Calculated properties

r²SCAN gives Al2RhO5 in P-1 a theoretical bandgap of 0.30 eV.

HSE gives triclinic Mg₂Sb₂O₇ in P1̄ a theoretical bandgap of 3.19 eV.

r²SCAN predicts that orthorhombic GeIrO₄ in Cmmm has a theoretical bandgap of 0.00 eV.

r²SCAN gives orthorhombic Mg₂TaO₄ in Pmma a theoretical bandgap of 0.54 eV.

r²SCAN gives tetragonal magnesium metaborate in I4̄ a theoretical bandgap of 7.48 eV.

r²SCAN+rVV10 predicts that orthorhombic FeP₃N₆ in Ibam has a theoretical bandgap of 0.61 eV.

HSE gives orthorhombic ordered Hf₀.₅Zr₀.₅O₂ in Cmmm a theoretical bandgap of 5.37 eV.

HSE06+D3 gives RhVS4 in Pnma a theoretical bandgap of 0.73 eV.

r²SCAN gives monoclinic Ag₂HfGeO₅ in P2₁/c a theoretical bandgap of 1.63 eV.

DD-r²SCANH predicts that orthorhombic Si₃B₃P₃H₁₆ in I2₁2₁2₁ has a theoretical bandgap of 8.86 eV.

r²SCAN predicts that orthorhombic KNaRuO₄ in Pnna has a theoretical bandgap of 1.19 eV.

HSE predicts that triclinic SbCNS₃F₆ in P1̄ has a theoretical bandgap of 1.12 eV.

HSE predicts that tetragonal K₄CdAsP in I4mm has a theoretical bandgap of 0.85 eV.

r²SCAN predicts that La3InO6 in R-3 has a theoretical bandgap of 3.99 eV.

r²SCAN+rVV10 predicts that tetragonal LiBaCuGeSe₄ in I4̄ has a theoretical bandgap of 1.07 eV.

HSE predicts that alpha-SrCr₂O₄ has a theoretical bandgap of 4.57 eV.